First-principles data

* Al4 O12 Ti1 Zr2 (No. 148): SevenNet-l3i5 (machine-learned potential) elastic Debye temperature 736.4 K
* Mg14 Ni1 Sn1 (No. 38): rVV10 density of states within about 0.4 eV of the Fermi level 0.413 states/eV per atom